Simulation summary

Task: estimate the HSE06 result for MnHf(AsO₄)₂ (I4̄m2, No. 119).
Answer: highest Mn on-site moment magnitude within atom-centered spheres 4.31 μ_B

Task: estimate the HSE06 result for K₃Na₃ScBr₈ (R3̄m, No. 166).
Answer: highest Sc on-site moment magnitude within atom-centered spheres 0.73 μ_B

Q: What does HSE06 give for Mo2S3 (P21/m)?
A: The highest Mo on-site moment magnitude within atom-centered spheres is 0.13 μ_B.

Task: estimate the HSE06 result for Rb2Zn3AcF12 (R-3m).
Answer: highest Zn on-site moment magnitude within atom-centered spheres 0.10 μ_B

Q: What does HSE06 give for FeP₃O₉ (P2₁2₁2₁, No. 19)?
A: The highest Fe on-site moment magnitude within atom-centered spheres is 4.13 μ_B.

Task: estimate the HSE06 result for Rb₃Li₂MgF₉ (P3̄m1, No. 164).
Answer: highest F on-site moment magnitude within atom-centered spheres 0.49 μ_B

Q: What does HSE06 give for C₂₂H₂₆Br₂CuN₂O₄ (P1̄, No. 2)?
A: The highest Cu on-site moment magnitude within atom-centered spheres is 0.71 μ_B.

Task: estimate the HSE06 result for CoPO₄·H₂O (C2/c, No. 15).
Answer: highest Co on-site moment magnitude within atom-centered spheres 3.08 μ_B and highest O on-site moment magnitude within atom-centered spheres 0.14 μ_B

Task: estimate the HSE06 result for NiGaRhO₄ (P4₁22, No. 91).
Answer: highest Ni on-site moment magnitude within atom-centered spheres 1.71 μ_B